First-principles data

compound; space group; system; functional; remark; result
CsNiF3; R-3m; -; r2SCAN+U; -; "mean on-site interatomic force constant (IFC) for Cs 47 N/m; mean on-site interatomic force constant (IFC) for Ni 220 N/m; mean on-site interatomic force constant (IFC) for F 92 N/m"
HfO2; Pca21; -; r²SCAN; -; "F_vib including zero-point energy at 50 K 68 meV per atom; F_vib including zero-point energy at 100 K 67 meV per atom; F_vib including zero-point energy at 200 K 58 meV per atom; F_vib including zero-point energy at 298 K 42 meV per atom; F_vib including zero-point energy at 600 K -41 meV per atom; F_vib including zero-point energy at 1000 K -208 meV per atom"
MgFe2PdO6; R3; at 300 K; r2SCAN+U; -; "50% thermal conductivity accumulation frequency at 100 nm grain size 110 cm⁻¹; 90% thermal conductivity accumulation frequency at 100 nm grain size 219 cm⁻¹"
ScOF (scandium oxyfluoride); P21/c; -; r²SCAN; -; formation enthalpy -4.01 eV atom⁻¹
Sb2TeS5; Cmcm; electrons; r2SCAN + spin-orbit coupling; The undoped crystal's own electrons and holes change the coefficient by 10 μV/K or more up to 10¹⁸ per cm³ at 600 K and up to 10¹⁹ at 900 K, and the second set's often at heavier doping and lower temperature too. Those values hang on the gap, and on giving electrons and holes the same relaxation time. r2SCAN usually makes a gap too narrow. HSE06 gives these bands a gap of 0.65 eV; "S (300 K, doping 1e+18 cm⁻³) -453 μV/K; S (300 K, doping 1e+19 cm⁻³) -259 μV/K; S (300 K, doping 1e+20 cm⁻³) -90 μV/K; S (300 K, doping 1e+21 cm⁻³) -6 μV/K"
Mg2CrN3; Cmc21; at 600 K; r²SCAN; -; "50% quantile of the κL-weighted phonon frequency distribution 100 cm⁻¹; 90% quantile of the κL-weighted phonon frequency distribution 255 cm⁻¹"
PdS2O7; P21/c; -; r2SCAN and HSE06; -; static relative permittivity 5.9
Na(CH4ON2)Cl·H2O; C2; -; r2SCAN+rVV10 and r2SCAN; -; "elastic stiffness C44 8.5 GPa; elastic stiffness C55 11.6 GPa; elastic stiffness C66 6.2 GPa; elastic stiffness C15 11.4 GPa; elastic stiffness C25 1.3 GPa; elastic stiffness C35 3.7 GPa"
PdZnBi2O6; R3; -; r²SCAN; -; "spontaneous polarization Ps 82.7 μC/cm²; switching energy barrier ΔE (upper limit) 73.5 meV per atom; upper bound to the double-well depth of the polar distortion 2.5 meV per atom; intrinsic coercive field Ec (upper bound) 46.4 MV/cm; E_nonpolar − E_polar 2.5 meV per atom"
Ag2GeSiTe4; Fmm2; -; HSE06 + spin-orbit coupling; -; "Seebeck coefficient along a at zero doping and T = 300 K -45 μV/K; Seebeck coefficient along a at zero doping and T = 600 K -33 μV/K; Seebeck coefficient along a at zero doping and T = 900 K -38 μV/K; undoped b-axis Seebeck coefficient at room temperature -512 μV/K; undoped b-axis Seebeck coefficient at 600 K -254 μV/K; undoped b-axis Seebeck coefficient at 900 K -150 μV/K"
Mo2CuBiO8; P1; -; r²SCAN; -; "refractive index with the optical electric field at polar angle 30° from the z-axis and azimuthal angle −89° from the x-axis 2.375; refractive index with the optical electric field at polar angle 78° from the z-axis and azimuthal angle 24° from the x-axis 2.786; refractive index with the optical electric field at polar angle 64° from the z-axis and azimuthal angle 121° from the x-axis 2.958"
Sr2MnMoO6; I4/m; -; r2SCAN+U; -; "F_vib including zero-point energy at 50 K 57 meV per atom; F_vib including zero-point energy at 100 K 56 meV per atom; F_vib including zero-point energy at 200 K 45 meV per atom; F_vib including zero-point energy at 298 K 25 meV per atom; F_vib including zero-point energy at 600 K -71 meV per atom; F_vib including zero-point energy at 1000 K -256 meV per atom"
sulvanite-type copper tantalum selenide; P-43m; holes; HSE06 + spin-orbit coupling; -; "peak relaxation-time-normalized power factor at room temperature 12 ×10¹⁰ W/(m K² s); peak relaxation-time-normalized power factor at 600 K 34 ×10¹⁰ W/(m K² s); peak relaxation-time-normalized power factor at 900 K 52 ×10¹⁰ W/(m K² s)"
VMn2SbO6; P21/c; -; r2SCAN+U and HSE06; -; "frequency of the strongest IR mode 426 cm⁻¹; intensity of the strongest IR band 1105 km/mol; infrared intensity sum 8336 km/mol; frequency of the highest polar LO mode 751 cm⁻¹"
TaAlCa2O6; I4/m; -; r²SCAN; has imaginary modes; "high-frequency dielectric constant 4.01; real part of the refractive index 2.00; birefringence Δn 0.029; normal-incidence reflectivity from ε∞ 0.111; αe 13.3 Å³ per formula unit; frequency of the highest polar LO mode 827 cm⁻¹"
SnNiSbO6; C2/c; -; r2SCAN+U; -; "Ni phonon band center 186 cm⁻¹; Sn phonon band center 198 cm⁻¹; Sb phonon band center 223 cm⁻¹; O phonon band center 448 cm⁻¹"